DFT results

PtCu6Al7 [P2/m] | MACE-MPA-0 (machine-learned potential) (remark: doubtful: it relaxed to a cell whose proportions differ from the given one's by over 8%) | lowest q = 0 optical phonon frequency ν<sub>opt</sub> (minus sign if imaginary) 73.09 cm^-1
tetragonal Pt<sub>2</sub>Ni<sub>2</sub>GeSi [P4mm] | r2SCAN | bulk modulus B 214 GPa
tetragonal RhCo<sub>3</sub>Ni<sub>2</sub>Pt<sub>6</sub> [I4/mmm] | LDA | density of electronic states g(E) within roughly 0.4 eV on either side of the Fermi level 1.425 states/eV per atom | spin polarisation near the Fermi level -33.37 % | highest spin magnetic moment among all atomic sites 1.739 Bohr magnetons
tetragonal TiNi<sub>2</sub>Pt [P4/mmm], +3% biaxial strain in (001), no Poisson relaxation | optB88-vdW (remark: doubtful: the average over energy may be far from the value at the Fermi level itself, and can even change the other way) | density of electronic states g(E) within roughly 0.2 eV on either side of the Fermi level 0.557 states/eV per atom
tetragonal FeIr<sub>4</sub>In<sub>3</sub> [P4/mmm] | GAM (remark: doubtful: it relaxed to a cell whose proportions differ from the given one's by over 8%) | cell volume per atom 16.5 Å³/atom
cubic Y<sub>4</sub>C<sub>3</sub> [I-43d], at p = 1.5 GPa | r2SCAN | cell volume per atom 17.2 Å³/atom
tetragonal CuGa<sub>2</sub>PS<sub>2</sub> [I-4m2], +4.5% strain along [001], no Poisson relaxation | revTPSS | calculated minimum vertical band gap 0.441 eV
trigonal W<sub>2</sub>Ru [P-3m1], fixed V<sub>2</sub>Ru cell | MACE-MPA-0 (machine-learned potential) | bulk modulus B 521 GPa
tetragonal In<sub>4</sub>BP<sub>5</sub> [I-4m2] | MACE-MPA-0 (machine-learned potential) | bulk modulus B 77 GPa
YGa [Cmcm], +1% uniaxial strain along [100] | LDA | density of electronic states g(E) within roughly 0.2 eV on either side of the Fermi level 0.840 states/eV per atom | Fermi-surface average of v<sub>F</sub> 2.927 10⁵ m/s
V3Ag [Pm-3m] | LDA | ΔE<sub>f</sub> 0.34 eV per atom
orthorhombic SrRh<sub>2</sub>SiGe [Fmm2], I4mm ordering | r2SCAN | unit-cell parameter a 5.869 angstrom | b-axis length 5.871 angstrom | c 10.74 angstrom | theoretical density 7.073 g/cm^3 | mean nearest-neighbor separation 2.563 angstrom
monoclinic Y<sub>2</sub>Pd<sub>6</sub>Al [C2/m] | PBEsol | cell volume per atom 17.4 Å³/atom
orthorhombic Ti<sub>2</sub>Br<sub>5</sub>Cl [Amm2], fixed Zr<sub>2</sub>Br<sub>5</sub>Cl cell | r²SCAN+D3(BJ) | mean nearest-neighbor separation 2.520 angstrom | average distance from the Ti site to its 8 nearest neighbors 2.693 angstrom
Na2PTe4Tl [I-42m, tetragonal] | SevenNet-l3i5 (machine-learned potential) (remark: doubtful: it relaxed to a cell whose proportions differ from the given one's by over 8%; without LO-TO splitting) | highest-frequency Γ mode without LO–TO splitting 334 cm^-1
cubic CdIn<sub>7</sub> [Fm-3m] | GAM (remark: doubtful) | density of electronic states g(E) within roughly 0.2 eV on either side of the Fermi level 0.377 states/eV per atom